First-principles data

Al2 Ge1 Hf1 (1 0 1) surface (I4/mmm) by r2SCAN+rVV10 => E_surf 1.56 J/m2
MgNb2O6 (magnesium niobate) (P21/c), (0 1 0) face by DFT (r2SCAN) => E_surf 1.07 J/m2
inverse spinel nickel ferrite (0 0 1) surface (Imma) by DFT (r2SCAN) (remark: may be polar) => E_surf 1.52 J/m2
As4 Cd1 Sn2 Zn1 (1 1 0) surface (I-4) by r2SCAN+rVV10 => E_surf 0.73 J/m2
Hg12 Mg3 Ru1 S16 (1 0 0) surface (Fmm2) by r2SCAN+rVV10 => E_surf 0.45 J/m2
ScPS4 (scandium thiophosphate) (P-1), (0 1 -1) face by r2SCAN+rVV10 => E_surf 0.17 J/m2
As1 Bi1 Pb2 Te2 (1 1 0) surface (C2/c) by r2SCAN+rVV10 => E_surf 0.45 J/m2
B1 O6 Sc3 (1 2 1) surface (Pnma) by r2SCAN+rVV10 => E_surf 1.65 J/m2
CaTa2O6 (Pm-3), (110) surface by DFT (r2SCAN) => E_surf 1.26 J/m2
Li2ZnSnSe4 (Pc), (100) surface by r2SCAN+rVV10 => E_surf 0.52 J/m2
In4 S9 Sb2 (2 0 1) surface (P21/m) by r2SCAN+rVV10 => E_surf 0.37 J/m2
Cd4 Te5 Zn1 (11-26) surface (R3m) by r2SCAN+rVV10 => E_surf 0.51 J/m2
Ag5 Pd6 Sn1 (2 0 -1) surface (P2/m) by RPBE => E_surf 0.80 J/m2
half-Heusler TiIrSn (1 1 1) surface by DFT (r2SCAN) => E_surf 1.50 J/m2
Ca2CrTaO6 (P21/c), (100) surface by DFT (r2SCAN) => E_surf 1.59 J/m2
TiTe3 (titanium tritelluride) (P21/m), (1 0 -1) face by r2SCAN+D4 => E_surf 0.20 J/m2
H1 Na2 O5 P1 Zn1 (1 1 -1) surface (P21/c) by DFT (r2SCAN) => E_surf 0.56 J/m2
Ga8 Ru1 Sc2 (1 0 1) surface (P4/mmm) by DFT (r2SCAN) => E_surf 1.23 J/m2
Mg3Al4Mo(HPO4)4(PO4)4·8H2O (1 0 0) surface (P1) by DFT (r2SCAN) (remark: perhaps lowered by a distortion) => E_surf 0.65 J/m2
Ag5 Al4 (-1 2 1) surface (P-1) by DFT (r2SCAN) => E_surf 0.91 J/m2
I3 La3 Sb1 (1 1 0) surface (I4132) by DFT (r2SCAN) => E_surf 0.36 J/m2
Zr2Ni6Cu (C2/m), (130) surface, no spin by DFT (r2SCAN) => E_surf 2.27 J/m2
RhAs2 (P21/c), (100) surface by DFT (r2SCAN) => E_surf 1.06 J/m2
Cr8 In1 O48 Te8 Y7 (01-11) surface (P-1) by r2SCAN+U (remark: may be polar) => E_surf 1.34 J/m2
Ga2 Pd1 Tm1 (0 2 1) surface (Cmcm) by DFT (r2SCAN) => E_surf 1.47 J/m2
Ag1 Ga1 Te3 Zn1 (1 0 5) surface (I-42d) by DFT (r2SCAN) (remark: perhaps lowered by a distortion) => E_surf 0.32 J/m2
Cd1 Ge2 P4 Zn1 (1 2 1) surface (I-4) by r2SCAN+rVV10 => E_surf 0.97 J/m2
Al1 Cu1 Zr4 (1 1 2) surface (I422) by DFT (r2SCAN) => E_surf 1.80 J/m2
Al1 Au1 Zr1 (10-12) surface (P63mc) by DFT (r2SCAN) => E_surf 1.70 J/m2
Mg5Ag3 (I4/mcm), (210) surface by DFT (r2SCAN) => E_surf 0.99 J/m2
Ca3SnTe4 (P4/mmm), (110) surface by DFT (r2SCAN) => E_surf 0.30 J/m2
SrZrP2 (R-3m), (10-14) surface by DFT (r2SCAN) => E_surf 0.62 J/m2